First-principles data

[PBEsol] Mn3Pt [Pm-3m], (311) surface, 6.5 Å film (remark: doubtful): E_surf = 2.82 J/m^2
[r2SCAN] SrSnTeO6(11-20) surface [P312, no. 149], 10.7 Å film: conduction band minimum below the vacuum level = 4.79 eV
[r2SCAN] Sc3HfPt12 [P4/mmm, no. 123], neutral platinum vacancy (V_Pt) (site 1 of 5), 32-atom cell: average DOS within approximately ±0.4 eV of the Fermi level = 0.532 states/eV per atom
[PET-OMat-S (machine-learned potential)] hexagonal InGaO3, boron-on-gallium substitution (B_Ga), 1 in 6: substitutional energy = 1.04 eV